{"compound": "pristine Al(111) after an uptake of 3.6 O atoms nm⁻²", "system": "recoil ejection of O from the surface, kick along the outward normal to the O atom, which has 3 O-Al bonds to the surface and is outermost, 0.83 nm² cell at 0 K", "method": "r2SCAN+rVV10 on r2SCAN geometries", "remark": "the same calculation in r2SCAN missed its lab check on differences between elements' cohesive energies", "ΔE for removal of neutral O to infinity (all atoms frozen) [eV]": 8.03}
{"compound": "clean wurtzite ZnO(10-10) surface", "system": "recoil ejection of Zn from the surface, kick 50° from the outward normal at a random open azimuth to the Zn atom, which has 3 Zn-O bonds to the surface and lies 0.34 Å below the highest atom, 1.34 nm² cell at 0 K", "method": "PBEsol on r2SCAN geometries", "remark": "not checked against measurements", "ΔE for removal of neutral Zn to infinity (all atoms frozen) [eV]": 6.28}
{"compound": "rearranged form of bare monoclinic HfO2(001), then modified (O replaced by 2 F: 2.8 per nm²)", "system": "recoil ejection of HfF from the surface, kick along the outward normal to the group HfF as a whole with ligands that it shared with its neighbours, which has 4 Hf-O, 1 Hf-F and 1 F-Hf bonds to the surface and whose Hf lies 1.21 Å below the highest atom, 1.06 nm² cell at 0 K", "method": "DFT (r2SCAN)", "remark": "not checked against measurements", "energy required to fully detach neutral HfF without re-optimisation of either fragment [eV]": 20.22}
{"compound": "H-passivated Si(110) (initially one H per top-layer Si) with HCl added at a coverage of 0.8 nm⁻²", "system": "recoil ejection of SiH2 from the surface, kick along the outward normal to the group SiH2 as a whole, which has 2 Si-Si bonds to the surface and whose Si lies 1.36 Å below the highest atom, 1.25 nm² cell at 0 K", "method": "RPBE on r2SCAN geometries", "remark": "the same calculation in r2SCAN missed its lab check on differences between elements' cohesive energies", "energy required to fully detach neutral SiH2 without re-optimisation of either fragment [eV]": 4.63}